compound, symmetry, case, functional, remark, result
N2OSi2, Cmc2_1, "silicon-site cobalt (Co_{Si}), charge -2, spin 3/2, about C1 symmetry, nucleus: Si with 1 O at 1.56 Å and 3 N at 1.74 to 1.75 Å, 3.13 Å from the atom with the most spin", DD-PBE0 on HSE06 geometries, -, spin-up minus spin-down electron count in the atom's Voronoi cell 0.007 electrons
V_O near the a-La2O3/a-SiO2 interface, -, "2.4 Å into the amorphous La2O3 from interface 1, at a site bonded to 3 La", DFT-HSE06, one site in one model; this method missed its lab check, "isotropic hyperfine coupling constant A_iso of the 139La nucleus with the most spin density, charge state +1 237.9 MHz"